r2SCAN, harmonic predicts that ordered Mg0.8Zn0.2Se in R3m has a r2SCAN phonon cutoff frequency ω_max of 344 cm⁻¹, a lowest phonon frequency at cell-doubling wave vectors from r2SCAN (negative values denote imaginary modes) of 18 cm⁻¹ and a r2SCAN upper-to-lower edge frequency ratio of the lowest phonon band gap (1 if no gap) of 1.199.
r2SCAN, harmonic gives MgZn2Se3 in Cc a r2SCAN phonon cutoff frequency ω_max of 316 cm⁻¹, a lowest phonon frequency at cell-doubling wave vectors from r2SCAN (negative values denote imaginary modes) of 43 cm⁻¹ and a r2SCAN upper-to-lower edge frequency ratio of the lowest phonon band gap (1 if no gap) of 1.226.